Calculated properties

[mBEEF] TiTaC₂ (space group P4mm, no. 99): electronic density of states near the Fermi level (within about 0.4 eV) = 0.271 states/eV per atom